First-principles data

ordered Zr2.5Ti2.5Ge3 [Amm2]
functional: r2SCAN+SOC
density of states within about 0.4 eV of the Fermi energy: 0.587 states/eV per atom

In4AlP2As3 [Cm], (010) surface, 4.2 Å film
functional: r2SCAN meta-GGA
E_vac − E_VBM: 5.58 eV

Mn2FeB2 [P4/mbm]
functional: r2SCAN meta-GGA
remark: doubtful
lowest optical phonon frequency at Γ (imaginary shown as negative): 217.3 cm-1

AuTeH [P-1], neutral Te vacancy, 36-atom cell, from the pure elements
functional: PET-MAD-S 1.6 (machine-learned potential)
remark: doubtful: it includes the strain energy of another functional's geometry
defect formation energy: 1.85 eV

Cs2CdSnCl6 [Fm-3m], Br_Cl defect, 1 in 18
functional: DFT (PBEsol)
calculated widest gap in the density of states around EF: 1.572 eV
calculated HOMO-LUMO gap: 1.572 eV

CuSe2 [P6_3/mmc], (11-20) surface, 9.5 Å film
functional: DFT-LDA
WF: 5.37 eV

ZrTi2PtSi4 [Pm], Ag_Pt defect, 1 in 4
functional: r2SCAN-L
remark: doubtful: it includes the strain energy of another functional's geometry
energy of substitution: 1.16 eV

RhCu7 [Fm-3m]
functional: DFT-LDA
density of states within about 0.4 eV of the Fermi energy: 0.506 states/eV per atom

KBa3Nb4O12 [P4/mmm], neutral Ba vacancy (site 3 of 3), 40-atom cell
functional: r2SCAN meta-GGA
mean radial shift ⟨Δr⟩ of the defect's first neighbours (negative if inward): 0.042 Å
maximum atomic displacement in the host lattice: 0.044 Å

TiRhCuAl [F-43m]
functional: DFT-LDA
density of states within about 0.4 eV of the Fermi energy: 0.709 states/eV per atom

Sc2RuCo [P4/mmm], (110) surface, 4.4 Å film
functional: r2SCAN meta-GGA
surface energy: 1.80 J m-2

HfTaTi2Se8 [Cm], atomically thin sheet, 1 layer
functional: HSE06+D3(BJ)
density of states within about 0.2 eV of the Fermi energy: 0.283 states/eV per atom

tetragonal rutile VO2, (101) surface, 4.8 Å film
functional: HSE03
remark: doubtful
calculated band gap: 1.16 eV
lab value: bulk VO2 (monoclinic): band gap 0.6 eV (semiconducting phase, approximate value)

La2NiN2 [I4/mmm], neutral N vacancy, 25-atom cell
functional: DFT (PBEsol)
density of states within about 0.4 eV of the Fermi energy: 0.417 states/eV per atom

GeBiTe3 [P-31m]
functional: r2SCAN+D3(BJ)
ΔEf: -0.19 eV atom⁻¹

Mg3YZn3 [P63/m], (0001) surface, 11.4 Å film
functional: DFT (PBEsol)
WF: 3.78 eV

CaRuCuSi2 [I-4m2], (100) surface, 8.0 Å film
functional: r2SCAN+SOC
surface energy: 1.54 J m-2

TiNb3Ga2, (010)-cut slab, about 13 Å thick (on the ordered crystal's own axes), with Al for the outermost Ga
functional: r2SCAN meta-GGA
WF: 4.51 eV

Sr2FeNiO6 [Fm-3m], neutral Ni vacancy, 40-atom cell
functional: r2SCAN meta-GGA
mean radial shift ⟨Δr⟩ of the defect's first neighbours (negative if inward): 0.113 Å
maximum atomic displacement in the host lattice: 0.113 Å

Nb6WPd [I4/mmm]
functional: MACE-MPA-0 (machine-learned potential)
volume: 17.5 Å3/atom

Cd3Zn3SSe5 [P1], neutral V_Se defect (site 2 of 5), 24-atom cell, from the pure elements
functional: PET-MAD-S 1.6 (machine-learned potential)
defect formation energy: 3.24 eV

ordered Mg0.25Zn0.75S [I-42m], Cl_S defect, 1 in 16
functional: r2SCAN meta-GGA
remark: doubtful
energy of substitution: 1.93 eV

LuBiO4 [P2/c], (001) surface, 10.8 Å film
functional: DFT (PBEsol)
E_vac − E_VBM: 7.35 eV

CrPd2Au6 [C2/m]
functional: TASK
remark: not the ground state
density of states within about 0.2 eV of the Fermi energy: 0.320 states/eV per atom
electron spin polarization in an energy window around EF: 18.28 %
maximum site-projected spin moment: 4.024 μB